DFT results

* NaAgGa2Te4 [I-4], biaxially strained by -2.25% in the (001) plane: HSEsol calculated band-gap energy 1.71 eV
* PbSn2ZnS4 [Cm]: r2SCAN lattice parameter a 15.50 Å, lattice parameter b 3.971 Å, unit-cell parameter c 6.900 Å, density 5.160 g/cm3, mean nearest-neighbor separation 2.483 Å, ∠(a, c) of the conventional cell 104.7 °